Simulation summary

ZnVO3 (zinc vanadium oxide) (Pnma), (001)-oriented surface, 5.0 Å film | HSEsol | highest spin moment of any atom 0.789 μB
SrMn2F6 (strontium manganese fluoride) (C2/m), (010)-oriented surface, 6.1 Å film | r2SCAN (remark: not the ground state) | highest spin moment of any atom 4.430 μB
Mg16PSe15 (Imm2) | r2SCAN | highest spin moment of any atom 0.488 μB
melilite-type Ba2FeGe2O7 | PBEsol | highest spin moment of any atom 3.324 μB
EuCuGa3 intermetallic (I4mm), (100)-oriented surface, 8.4 Å film | HSE06 (remark: not the ground state) | highest spin moment of any atom 6.995 μB
Ca2NiN2 (calcium nickel nitride) (I4/mmm), Pd-on-Ni substitution, 1 in 6 | GAM | highest spin moment of any atom 0.957 μB
Ni3AuC (nickel gold carbide) (Pm-3m) | vdW-DF-cx (remark: doubtful: the smearing may have much effect on the result) | highest spin moment of any atom 0.000 μB
(001)-oriented LuVO3 perovskite surface, 5.1 Å film | HSE06 | highest spin moment of any atom 1.540 μB
Cs2MoOF5 (I4mm), (100) surface, 9.7 Å film | r2SCAN | highest spin moment of any atom 0.534 μB
LiSr4Fe3O12 (lithium strontium iron oxide) (Im-3m) | HSE06 | highest spin moment of any atom 2.908 μB
Sc4GeS3, (100) thin film, about 8 Å thick, with Ce for the outermost Sc | PBEsol (remark: doubtful) | highest spin moment of any atom 0.281 μB
CaCuPtO4 (calcium copper platinum oxide) (Imma) | PBEsol | highest spin moment of any atom 0.536 μB
Ti3CoZn2 intermetallic (P4/mmm), Ni-on-Co substitution, 1 in 4 | r2SCAN (remark: doubtful: two programs disagree under PBEsol) | highest spin moment of any atom 1.506 μB
MnAu8Cu2 intermetallic (C2/m), (110)-oriented surface, 7.7 Å film | HSE06 (remark: doubtful: the result may have an error that comes from the set-up or the analysis) | highest spin moment of any atom 4.522 μB
CsVI3 (cesium vanadium iodide) (P63/mmc), (10-10)-oriented surface, 6.9 Å film | r2SCAN+D3(BJ)-ATM (remark: not the ground state) | highest spin moment of any atom 2.785 μB
FeCN2 (P63/mmc), (11-20) surface, 4.6 Å film | r2SCAN (remark: not the ground state) | highest spin moment of any atom 3.525 μB